DFT results

| Crystal | System | Functional | Remark | Result |
|---|---|---|---|---|
| nitrogen substituted on the oxygen site at the 180° domain wall on (010) in ferroelectric Pca2_1 Hf0.5Zr0.5O2 | with the tetragonal pattern kept and the polar layers in register, cations ordered in planes that alternate along c, at -2% biaxial strain across the polar axis, charge -1, defect at (0.25, 0.75, 0.25) of the non-polar parent's cell, 3-fold O site, one defect per 53 Å² of wall | LDA on r2SCAN+rVV10 geometries | not checked against measurements; the periodic cell distorts the wall's potential step; a lower state, in which the wall leaves or distant rows reverse, isn't counted; uncorrected for its images' field, which can attract the wall | binding energy to the wall (positive if they attract) 0.424 eV |
| V_O point defect at the 180° DW on (110) in o-Hf0.5Zr0.5O2 (Pca2_1) | with the tetragonal pattern reversed and the polar layers in register, cations ordered in planes that alternate along c, charge 0, defect at (0.25, 0.75, 0.25) of the non-polar parent's cell, 3-fold O site, one defect per 74 Å² of wall | LDA on r2SCAN+rVV10 geometries | not checked against measurements | binding energy to the wall (positive if they attract) 0.293 eV; size of its energy difference between the two domains 0.000 eV |